DFT results

Crystal & Space group & System & Theory & Magnetic moment on the Cu atom [μ_B] \\
\hline
cubic Co & Fm-3m, #225 & Cu solute atom at the (111) surface, Cu substituting for a mid-terrace surface Co atom on unreconstructed vicinal (332), close-packed B-type steps (triangular microfacet), terrace width 11.3 Å, one Cu per 7.3 Å of step & r2SCAN+rVV10 on rescaled PBEsol geometries & 0.0 \\